Simulation summary

r2SCAN+rVV10 run on Sr₂SBr₂ (space group #166) finished: ρ = 3.76 g/cm3, decomposition energy (negative if stable) = 51 meV/atom, cohesive energy of the solid = 4.38 eV atom⁻¹
r2SCAN+U run on TiNi₂BaO₆ (space group #40) finished: ρ = 4.83 g/cm3, decomposition energy (negative if stable) = 75 meV/atom
r2SCAN+rVV10 run on YRu3P4 (space group Pc) finished: ρ = 6.80 g/cm3, decomposition energy (negative if stable) = 180 meV/atom, cohesive energy of the solid = 5.62 eV atom⁻¹, DOS at the Fermi level = 0.34 per eV per atom
r2SCAN meta-GGA run on PbTcNa₂ (space group #123) finished: ρ = 5.77 g/cm3, decomposition energy (negative if stable) = 336 meV/atom, cohesive energy of the solid = 2.66 eV atom⁻¹, DOS at the Fermi level = 0.56 per eV per atom
r2SCAN meta-GGA run on Be2B2O5 (space group C2) finished: ρ = 3.11 g/cm3, decomposition energy (negative if stable) = 62 meV/atom, cohesive energy of the solid = 6.46 eV atom⁻¹
r2SCAN meta-GGA run on Ba2(AsO4)F (space group C2/m) finished: ρ = 5.38 g/cm3, cohesive energy of the solid = 5.21 eV atom⁻¹
r2SCAN meta-GGA run on Al₄Mo₃Ti₉ (space group #123) finished: ρ = 5.31 g/cm3, decomposition energy (negative if stable) = 26 meV/atom, cohesive energy of the solid = 4.91 eV atom⁻¹, DOS at the Fermi level = 0.71 per eV per atom
r2SCAN+rVV10 run on Al₂SeF₄ (space group #63) finished: ρ = 2.93 g/cm3, decomposition energy (negative if stable) = 99 meV/atom, cohesive energy of the solid = 5.08 eV atom⁻¹
r2SCAN+rVV10 run on MoWZrO₇ (space group #2) finished: ρ = 6.82 g/cm3, decomposition energy (negative if stable) = 28 meV/atom, cohesive energy of the solid = 6.72 eV atom⁻¹, DOS at the Fermi level = 0.05 per eV per atom
r2SCAN+U run on Cu3FeGa2Rh2O9 (space group P-6m2) finished: ρ = 6.35 g/cm3, decomposition energy (negative if stable) = 52 meV/atom
r2SCAN meta-GGA run on ordered In₀.₁₂₅Ga₀.₈₇₅As (space group #216) finished: ρ = 5.32 g/cm3, decomposition energy (negative if stable) = 14 meV/atom, cohesive energy of the solid = 3.26 eV atom⁻¹
r2SCAN meta-GGA run on Pd₂TaGe₃ (space group #31) finished: ρ = 10.05 g/cm3, decomposition energy (negative if stable) = 197 meV/atom, cohesive energy of the solid = 4.83 eV atom⁻¹, DOS at the Fermi level = 0.38 per eV per atom